## (010) ZnCdSSe surface (Pm), 10.1 Å film
vdW-DF-cx results
electron affinity: 3.84 eV

## (100) Sc₃Se₂S surface (Immm), 9.4 Å film
N12 results
calculated band gap: 0.00 eV